Crystal & Symmetry & System & Functional & Remark & Top optical phonon [cm⁻¹] \\
\hline
InGa$_{5}$As$_{3}$Sb$_{3}$ & P3m1, No. 156 & +1.6% biaxial strain parallel to (0001) & PET-MAD-S 1.6 (machine-learned potential) & without LO-TO splitting & 258 \\
intermetallic MoAl & Pmma, No. 51 & - & PBEsol & without LO-TO splitting & 364 \\
ordered Hg$_{0.2}$Zn$_{0.8}$Se$_{0.4}$Te$_{0.6}$ & R3m, No. 160 & -1.2% [11$\bar{2}$0] uniaxial strain & Stillinger-Weber (force field) & without LO-TO splitting & 316 \\
Hf$_{2}$MgN (hafnium magnesium nitride) & Cmcm, No. 63 & at the lattice parameters of Hf$_{2}$ZnN & PBEsol & without LO-TO splitting & 602 \\
AlVO$_{4}$ (aluminum vanadium oxide) & F$\bar{4}$3m, No. 216 & biaxially strained by +2% in the (001) plane, cell otherwise fixed & LDA & without LO-TO splitting & 996 \\
intermetallic RuCoNiAl$_{3}$ & P4mm, No. 99 & - & PBEsol & without LO-TO splitting & 394 \\
KPO$_{3}$ & R3m, No. 160 & - & PBEsol & without LO-TO splitting & 1241 \\
Rb2Ca2SbBi & P4mm & +3% uniaxial strain along [100], other dimensions held & PBEsol & without LO-TO splitting & 189 \\
HHgCl$_{3}$ & P$\bar{1}$, No. 2 & at 3 GPa & rVV10 & without LO-TO splitting & 2390 \\
Sr$_{3}$CuAg$_{2}$As$_{3}$ (strontium copper silver arsenide) & R32, No. 155 & -1% biaxial strain parallel to (10$\bar{1}$0) & PBEsol & without LO-TO splitting & 230 \\
intermetallic V$_{3}$W$_{5}$ & Im$\bar{3}$m, No. 229 & - & PET-OMat-S (machine-learned potential) & without LO-TO splitting & 292 \\
CuSnP2 & I-42d & - & PET-MAD-S 1.6 (machine-learned potential) & without LO-TO splitting & 330 \\